Computed values

| Compound | Space group | Case | Theory | Result |
|---|---|---|---|---|
| orthorhombic ordered La2AsTe0.5S0.5 | Imma, orthorhombic | (110) slab, thickness t = 6.1 Å | HSE06 | calculated bandgap 0.00 eV |
| monoclinic KInGe2O6 | C2/c, monoclinic | (001) slab, thickness t = 10.9 Å | PBEsol | calculated smallest valence-to-conduction band gap at the same k-point 1.462 eV |